- ferroelectric LiNbO$_{3}$, calcium incorporated on the lithium sublattice, 1 in every 8 substituted: r²SCAN+D3(BJ) substitution energy -0.73 eV